α-cristobalite SiO2 (101) with silanol number α_OH = 4.9 nm⁻² (single silanols), C atom (in C4H12NSi; bonded to 3 H and N; one of 2 alike) of the adsorbed product of the step O-H* + SiMe2(NMe2)2 → O-SiMe2(NMe2)* + HNMe2, coverage 0.61 per nm² by r²SCAN on r²SCAN+rVV10 geometries (remark: the product may have lower forms) → Q_Bader of C (ground state) 0.32 e, Bader atomic charge q(C) in the core-hole final state, hole charge counted -0.79 e, adsorbate Bader electron gain in the core-hole state (overstates charge transfer) 0.07, difference between the highest and lowest initial-state C 1s shifts of like atoms 0.29 eV
gaseous Ta(NtBu)(OH)3, name: (tert-butylimido)trihydroxotantalum by ωB97X-D3(BJ) → internuclear separation R(Ta–N) 1.762 Å, tantalum–oxygen distance (centre to ligand) 1.922 Å, nitrogen–tantalum–oxygen angle 109 deg, minimum bond angle θ(O–Ta–O) 109 deg, largest O–Ta–O bond angle 110 deg